First-principles data

1. interstitial H in amorphous InGaZnO4 of low density (4.75 g/cm³), 168-atom sample no. 1: HSE06 (relaxed in HSE06) + transition-state theory with r²SCAN prefactors (remark: a learned potential made the glass; the activation energy is too high, to judge by measurements) log10 of the defect's diffusivity in cm²/s (at 100 °C, Fermi level at the conduction band minimum, with trapping at charge -1) -15.6
2. interstitial H in amorphous In-Si oxide (In:Si = 5:1), mean over samples: r²SCAN + transition-state theory (remark: a learned potential made the glass; the activation energy is too high, to judge by measurements on In-Ga-Zn oxides) log10 of the defect's diffusivity in cm²/s (at 100 °C, Fermi level at the conduction band minimum, with trapping at charge -1) -19.0, log10 of the defect's diffusivity in cm²/s (at 200 °C, Fermi level at the conduction band minimum, with trapping at charge -1) -15.3, log10 of the defect's diffusivity in cm²/s (at 300 °C, Fermi level at the conduction band minimum, with trapping at charge -1) -12.9, log10 of the defect's diffusivity in cm²/s (at 400 °C, Fermi level at the conduction band minimum, with trapping at charge -1) -11.2